Calculations on the reaction SiH3CH3(g) → SiH3* + CH3* (dissociative adsorption) at the two atoms of one dimer (bare Ge and bare Ge) on Si(001)-(2×1):H surface, apart from the reacting sites (2.36 nm² surface cell) with r²SCAN+rVV10 (remark: this method missed its lab check on barriers) yield a transition-state energy relative to the adsorbed state of 1.49 eV, a ΔETS with reactants at infinite separation as reference of 1.01 eV, a backward reaction barrier of 2.74 eV and an overall kinetic barrier (largest cumulative energy climb between any state and a later one) of 1.49 eV. Calculations on the reaction O-H* + Hf(OtBu)4 → O-Hf(OtBu)3* + tBuOH (Hf(OtBu)4 = tetrakis(tert-butoxo)hafnium) on OH-terminated amorphous HfO2 (6.7 OH nm⁻²) (2.39 nm² supercell) with ωB97M-V//r²SCAN+rVV10 (remark: r2SCAN+rVV10 missed its lab check on barriers; one patch of a glass that a learned potential made) yield a ΔE‡ (from the adsorbed state) of 0.58 eV and a ΔE‡ relative to the separated reactants of -2.12 eV. With r²SCAN+rVV10, we obtain for the reaction Mo(MeCp)(CO)2(NO) → Mo(MeCp)(CO)(NO)* + CO (Mo(MeCp)(CO)2(NO) = dicarbonyl(methylcyclopentadienyl)(nitrosyl)molybdenum) on hydroxylated monoclinic ZrO2(-111) facet bearing 4.5 bridging OH groups per square nanometer (1.33 nm² supercell) (remark: this method missed its lab check on barriers; a lower path may exist) a ΔE‡ (from the adsorbed state) of 0.96 eV and a ΔE‡ relative to the separated reactants of -0.12 eV. Calculations on the ligand transfer F* + Si(CH3)4 → CH3* + SiF(CH3)3, which hands CH3 to a top Si atom (originally bonded to 3 O and 1 F) on amorphous SiO2 (4.1 F nm⁻²) (1.45 nm² surface cell) with rev-vdW-DF2//r²SCAN+rVV10 (remark: r2SCAN+rVV10 missed its lab check on barriers; one patch of a glass that a learned potential made) yield a ΔE‡ relative to the adsorbed state of 2.53 eV, a saddle-point energy relative to the separated reactants of 2.12 eV, an energy barrier of the back reaction from the adsorbed products of 2.46 eV and an Ea,overall (largest rise from any state to a later one, incl. desorption) of 2.53 eV. With optB88-vdW//r²SCAN+rVV10, we obtain for the reaction Si(nPr)Cl3 → SiC3H7Cl* + Cl* + Cl* (in which further bonds part too; Si(nPr)Cl3 = trichloro(propyl)silane) on bare W(110) slab (1.13 nm² supercell) (remark: r2SCAN+rVV10 missed its lab check on barriers; a lower path may exist) a ΔE‡ (from the adsorbed state) of 0.43 eV and a ΔE‡ relative to the separated reactants of -0.46 eV. With r²SCAN+rVV10, we obtain for the reaction SiMe2Cl2 → SiMe2Cl* + Cl* (SiMe2Cl2 = dichlorodimethylsilane) on TiN (100), bare (1.16 nm² supercell) (remark: this method missed its lab check on barriers; a lower path may exist) a ΔE‡ (from the adsorbed state) of 0.21 eV and a ΔE‡ relative to the separated reactants of -1.40 eV. With r²SCAN+rVV10, we obtain for the etch step *RhCl2 + *Cl → RhCl3(g) (the Rh is an adatom, and takes Cl from the terrace) on Cl-covered Rh(111) (6.0 Cl atoms per nm² on the terrace) (0.99 nm² surface cell) (remark: not checked against measurements; another form of the site takes a further ligand with no barrier; its electronic state is in doubt; r2SCAN+rVV10's magnetism here may be an artefact) an E_act of 0.24 eV and an energy barrier of the back reaction from the adsorbed products of 0.29 eV. With optB88-vdW//r²SCAN+rVV10, we obtain for the reaction C6H17N2Si* + H2O → SiMe2(NMe2)2 + OH* at a full inhibitor layer of bis(dimethylamino)dimethylsilane (bound by SiMe2(NMe2)2 → SiC6H17N2* + ½ H2; 2.0 per nm²) on bare Mo(110) slab (1.54 nm² supercell) (remark: r2SCAN+rVV10 missed its lab check on layers' densities and losses; includes a rearrangement of the surface) a ΔE‡ (from the adsorbed state) of 0.55 eV. Calculations on the reaction CH3* + H* → CH2* + H2(g) (elimination from an adsorbed fragment; the group's H leaves with the other site's H, and its C atom bonds to that site) at an atom of a step's edge and the lower terrace's nearest (Si-CH3 and C-H) on otherwise H-covered 4H-SiC(000-1) with bilayer steps (2.62 nm² cell) with RPBE//r²SCAN+rVV10 (remark: not checked against measurements) yield an E_act of 4.43 eV and a reverse barrier height with respect to the products in their adsorbed state of 2.18 eV. Calculations on the etch step (*N)2Si(OH)2 + H2O(g) → (*N)Si(OH)3 + *NH (H2O breaking the Si-N back bond; once the site has reacted with 1 H2O; the site also has a dative bond to *NH2) on β-Si3N4(0001) with 6.0 NH2 and 6.0 NH per nm² (1.50 nm² cell) with HSE06-D3(BJ)//r²SCAN+rVV10 (remark: r2SCAN+rVV10 missed its lab check on barriers; a higher saddle may lie on the way; a lower path may exist) yield a ΔE‡ relative to the adsorbed state of 1.27 eV and a saddle-point energy relative to the separated reactants of 0.71 eV. Calculations on the etch step (*Si)GeF3 + H2O(g) → *SiH + GeF3(OH)(g) (H2O breaking the last Ge-Si back bond) on hydrogen-terminated silicon (111) with one Si-H bond per top-layer atom (1.15 nm² surface cell) with HSE06-D3(BJ)//r²SCAN+rVV10 with a ωB97M-V cluster correction (remark: r2SCAN+rVV10 missed its lab check on barriers) yield an intrinsic activation barrier (referenced to the adsorbed reactants) of 2.56 eV, a saddle-point energy relative to the separated-reactant asymptote of 2.26 eV, an energy barrier for the back reaction from the adsorbed product complex of 2.01 eV and an effective activation energy Ea,eff (largest rise from any state to any subsequent state, desorption included) of 2.56 eV. With HSE06-D3(BJ)//r²SCAN+rVV10, we obtain for the reaction C3H8(g) → CH(CH3)2* + H* (dissociative adsorption; CH(CH3)2 goes to the Al rest atom and H to the Al adatom) at an adatom and the nearest rest atom (bare Al and bare Al) on AlN (0001) surface, 2×2, Al adatoms, otherwise adsorbate-free (1.00 nm² surface cell) (remark: r2SCAN+rVV10 missed its lab check on barriers) a transition-state energy relative to the adsorbed state of 0.98 eV, a ΔETS with reactants at infinite separation as reference of 0.62 eV, a backward reaction barrier of 1.31 eV and an overall kinetic barrier (largest cumulative energy climb between any state and a later one) of 0.98 eV. Calculations on the etch step (*Ge)2GeF2 + HCl(g) → (*Ge)GeClF2 + *GeH (HCl breaking the Ge-Ge back bond; once the site has reacted with 1 HF) on H-terminated Ge(100)-(2×1) (one H per dimer atom) (1.28 nm² surface cell) with RPBE//r²SCAN+rVV10 (remark: r2SCAN+rVV10 missed its lab check on barriers) yield an intrinsic activation barrier (referenced to the adsorbed reactants) of 1.91 eV, a saddle-point energy relative to the separated-reactant asymptote of 1.89 eV and a ΔE‡_rev of 1.58 eV. With HSE06-D3(BJ)//r²SCAN+rVV10, we obtain for the reaction H2O(g) → OH* + H* (dissociative adsorption; OH goes to the Ga atom and H to the N atom) at two bonded surface atoms (bare Ga and bare N) on clean GaN (11-20) facet (1.14 nm² surface cell) (remark: r2SCAN+rVV10 missed its lab check on barriers) a transition-state energy relative to the adsorbed state of 1.11 eV, a ΔETS with reactants at infinite separation as reference of -0.40 eV and a backward reaction barrier of 1.25 eV. With PBE0-D3(BJ) on r²SCAN+rVV10 geometries, we obtain for the reaction Si-N + H2 → Si-H + H-N of one molecule with one Si-N bond in amorphous Si44N62H26 (a model of SiN:H at 20 at.% H concentration) (bond with the minimum transition-state energy among those sampled) (remark: barely checked against measurements; the glass is a bond-switching model; probably about 0.2 eV too low, to judge by coupled cluster on molecules; the attacked bond doesn't fully break) an activation barrier ΔE‡ referenced to the molecule's most stable precursor state at the bond of 1.11 eV. With r²SCAN+rVV10, we obtain for the reaction O-H* + AlMe3 → O-AlMe2* + CH4 (first ligand exchange) on hydroxylated α-Al2O3(0001) with 15.3 bridging OH/nm² (1.37 nm² surface cell) (remark: this method missed its lab check on barriers) a transition-state energy relative to the adsorbed state of 0.84 eV, a ΔETS with reactants at infinite separation as reference of -0.88 eV and a reverse barrier height with respect to the products in their adsorbed state of 1.89 eV.